crystal; space group; case; functional; nearest-neighbor distance averaged over all atoms [Å]; slab thickness between the outermost nuclei [Å]; minimum interatomic distance [Å]
PtPdSe2S2(001); P2_1/c; 5.6 Å slab; GGA-PBEsol; 2.284; 4.022; 2.137